Simulation summary

compound & system & theory & result \\
\hline
Ni(CH2CHCH2)Cp adsorbed on Ni/Si-terminated NiSi(111) precovered with 2.6 Si per nm² & lateral cell area: 1.16 nm² & rev-vdW-DF2 & shortest bond from adsorbate Ni to surface Si 2.24 Å; shortest bond from adsorbate C to surface Si 1.95 Å; longest Ni-C bond length within the adsorbate 2.17 Å; longest C-C bond length within the adsorbate 1.50 Å \\
Ni(Me-amd) adsorbed on Ni-terminated δ-Ni2Si(100) (axes b < a < c) & Me-amd: N,N'-dimethylacetamidinate & rev-vdW-DF2 & shortest bond from adsorbate Ni to surface Si 2.23 Å; shortest bond from adsorbate Ni to surface Ni 2.41 Å; shortest bond from adsorbate N to surface Ni 1.93 Å; Ni-N bond length within the adsorbate 1.96 Å; longest C-N bond length within the adsorbate 1.48 Å; C-C bond length within the adsorbate 1.51 Å \\